Calculated properties

At the rev-vdW-DF2 level, Co(acac)2 adsorbed on Co/Si-terminated CoSi(100) precovered with 2.6 N(CH3)2 per nm² (1.56 nm² cell, acac: acetylacetonate) (remark: this method missed its lab check on clean surfaces) shows an energy of adsorption (negative = exothermic) of -1.24 eV and an adsorption energy relative to that on the clean surface (positive = destabilized) of 1.66 eV.
At the r2SCAN+rVV10//rev-vdW-DF2 level, HCOOH on Ru(0001) with 1.9 preadsorbed MeCp ligands per nm² (surface cell area 1.59 nm²) (remark: the same calculation in rev-vdW-DF2 missed its lab check on clean surfaces) shows an energy of adsorption (negative = exothermic) of -0.98 eV.
At the rev-vdW-DF2 level, Mo((CH3)3CN)2(N(CH3)2)2 adsorbed on Mo(321) precovered with 9.0 NH per nm² (surface cell area 1.67 nm²) (remark: this method missed its lab check on clean surfaces; the layer rearranges into a higher form than its reference, and a lower one may exist; it may split as it lands; the search may have missed a lower arrangement of the layer) shows an energy of adsorption (negative = exothermic) of -2.07 eV.
At the RPBE-D3//r2SCAN+rVV10 level, OH on GaN(0001) with F:top-Ga = 3:4 (intact molecule, surface coverage 0.95 nm^-2) (remark: not checked against measurements; a self-trapped state could be lower; the gap nearly closes, so it's sensitive to the cell and method; the slab has an unscreened polarization field; a bond of the surface opens) shows an adsorption energy, defined as E(adsorbate/surface) − E(surface) − E(free adsorbate) of -1.83 eV.
At the RPBE-D3//r2SCAN+rVV10 level, MoO2Cl2 adsorbed on the clean GaSb(110) surface (intact molecule, surface coverage 0.63 nm^-2) (remark: the same calculation in r2SCAN+rVV10 missed its lab check) shows an adsorption energy, defined as E(adsorbate/surface) − E(surface) − E(free adsorbate) of -1.12 eV.
At the HSE06-D3//r2SCAN+rVV10 level, Si2Cl6 bound to hydroxylated bixbyite-phase In2O3(111), areal density of bridging OH 3.4/nm² (intact molecule, surface coverage 0.56 nm^-2) (remark: not checked against measurements; at best metastable, as a reacted form is lower in r2SCAN+rVV10; a bond of the surface opens) shows an adsorption energy, defined as E(adsorbate/surface) − E(surface) − E(free adsorbate) of -2.24 eV.
According to RPBE//rev-vdW-DF2, Al(EtCp)(CH3)2 adsorbed on Al-terminated NiAl(100) (remark: the same calculation in rev-vdW-DF2 missed its lab check; an adsorbate's ring lies on the surface, and has nearly left its metal) has an energy of adsorption (negative = exothermic) of -1.01 eV and a ΔE_f (vs. Al(s), CH4(g), H2(g)) of 8.33 eV.
According to r2SCAN+rVV10//rev-vdW-DF2, SiH2I2 adsorbed on Si-terminated CoSi2(111) precovered with 2.7 Me-amd per nm² (1.49 nm² cell, Me-amd: N,N'-dimethylacetamidinate) (remark: the same calculation in rev-vdW-DF2 missed its lab check on clean surfaces; the layer has a lower arrangement that the search missed) has an energy of adsorption (negative = exothermic) of -0.71 eV.
According to rev-vdW-DF2//r2SCAN+rVV10, CF4 adsorption on clean P6_3mc ZnO(10-10) (intact molecule, surface coverage 0.75 nm^-2) (remark: not checked against measurements) has an adsorption energy, defined as E(adsorbate/surface) − E(surface) − E(free adsorbate) of -0.20 eV.
According to r2SCAN+rVV10//rev-vdW-DF2, NiCp(NO) adsorbed on Ni/Si-terminated NiSi(111) precovered with 4.3 I per nm² (surface cell area 1.16 nm²) (remark: the same calculation in rev-vdW-DF2 missed its lab check on clean surfaces; the layer rearranges into a higher form than its reference, and a lower one may exist) has an energy of adsorption (negative = exothermic) of -2.40 eV and an adsorption energy relative to that on the clean surface (positive = destabilized) of 0.87 eV.
At the rev-vdW-DF2 level, AlCl3 adsorbed on Al/Ir-terminated IrAl(110) precovered with 7.8 Cl per nm² (1.02 nm² cell) (remark: this method missed its lab check on clean surfaces; an adsorbed state may be short-lived; it may split as it lands) shows an energy of adsorption (negative = exothermic) of 0.83 eV and an adsorption energy relative to that on the clean surface (positive = destabilized) of 2.91 eV.
At the rev-vdW-DF2 level, Al(CH3CH(CH2)CH3)3 adsorbed on Al/Sc-terminated Al3Sc(111) precovered with 10.3 Sc per nm² (2.03 nm² cell) (remark: this method missed its lab check on clean surfaces; the surface itself rearranges) shows an energy of adsorption (negative = exothermic) of -3.20 eV and an adsorption energy relative to that on the clean surface (positive = destabilized) of -1.64 eV.
According to ωB97M-V//r2SCAN+rVV10, acetic acid adsorbed on bare tetragonal SrTiO3(001), TiO2-ended (intact molecule, surface coverage 0.83 nm^-2) (remark: the real surface's reconstruction is left out; at best metastable, as a reacted form is lower in r2SCAN+rVV10) has an adsorption energy, defined as E(adsorbate/surface) − E(surface) − E(free adsorbate) of -1.37 eV.
At the rev-vdW-DF2 level, CH3 adsorbed on the Al-terminated (100) face of RuAl after preadsorption of 1.9 PF3 species per nm² (surface cell area 1.07 nm²) (remark: this method missed its lab check on clean surfaces) shows an energy of adsorption (negative = exothermic) of -2.19 eV and an adsorption energy relative to that on the clean surface (positive = destabilized) of 0.16 eV.
At the r2SCAN+rVV10//rev-vdW-DF2 level, Al(C2H5)2(EtCp) adsorbed on Al-terminated Ni2Al3(10-11) (remark: the same calculation in rev-vdW-DF2 missed its lab check; an adsorbate's ring lies on the surface, and has nearly left its metal) shows an energy of adsorption (negative = exothermic) of -2.23 eV and a ΔE_f (vs. Al(s), CH4(g), H2(g)) of 8.71 eV.
According to r2SCAN+rVV10 in VASP, SiMe3Cl adsorbed on fluorinated anatase TiO2(001), with 4.7 terminal F per nm² (coverage 0.78 per nm², intact) (remark: not checked against measurements; the real surface's reconstruction is left out; at best metastable, as a reacted form is lower in r2SCAN+rVV10) has an adsorption energy, defined as E(adsorbate/surface) − E(surface) − E(free adsorbate) of -0.56 eV.